First-principles data

Q: What does HISS give for near-interfacial V_O defect with one F atom added, a-ZrO₂ on a-Al₂O₃ (0.1 angstroms inside the Al₂O₃ (amorphous) from interface 1) (remark: one site in one model; a metastable level in HSE06; includes a wider rearrangement of the stack; involves a charge at which the stack's own anions bond to each other; the same calculation in HSE06 missed its lab check)?
A: The E_t − E_v (+3/+2), a-ZrO₂ is 1.38 eV.

Q: What does r2SCAN on r2SCAN+rVV10 geometries give for a surface Si atom (bonded to 3 N; 0.1 Å below the adsorbate-free surface's top heavy atom; one of 2 alike) beside intact adsorbed CO on clean β-Si₃N₄(101̄0) slab (surface coverage 0.76 nm⁻²) (remark: a bond of the surface opens)?
A: The ground-state Bader charge of Si is 2.95 e.

Task: estimate the DFT (r2SCAN) result for rhenium at the aluminum position in rhodium aluminide (RhAl) (Pm3̄m) (remark: not checked against measurements).
Answer: Re impurity formation energy, referenced to bulk Re and bulk Al 4.30 eV

Q: What does ωB97X-D3(BJ) give for gaseous MoO2(NH2)(iPr-amd)⁺ (doublet, cation of: amido(N,N'-diisopropylacetamidinato)dioxomolybdenum)?
A: The zero point energy (ZPE) is 7.574 eV.